crystal & symmetry & functional & remark & formation energy [eV/atom] \\
\hline
Li2TlAsCl6 & R-3 & DFT-HSE06 & - & -1.2 \\
ordered InAs₀.₄Sb₀.₆ & #160 & AM05 & doubtful: it includes the strain energy of another functional's geometry & -0.1 \\
K1 Na1 Sc1 Te4 Y1 & #10 & DFT-r2SCAN & - & -1.5 \\
As2 Ga1 In1 O8 & #71 & DFT-HSE06 & - & -1.4 \\